{"compound": "amorphous InGaZnO₄", "system": "Zn atom (bonded to 5 O; 3.12 Å from the defect) at interstitial H (charge -1; as H on metal; nearest metals Zn at 1.8 Å, Ga at 1.8 Å, In at 2.1 Å, In at 2.7 Å and Zn at 3.1 Å)", "method": "DFT (r2SCAN)", "remark": "not checked against measurements; a learned potential made the glass; usually not the lowest form at this charge; without the cell's charged background, about 0.2 eV higher per unit of positive charge; with the core hole its sign may differ", "initial-state Zn 1s core-level binding energy shift relative to the Zn average in the defect-free film [eV]": -0.58, "initial-state contribution to the Zn 1s binding energy shift, referenced to the same atom with no defect present [eV]": -0.04}